Crystal  Space group  Theory  Calculated Eg [eV]
AlRuLu  No. 62  r²SCAN  0.0
Lu2SrS4  No. 62  HSE  2.7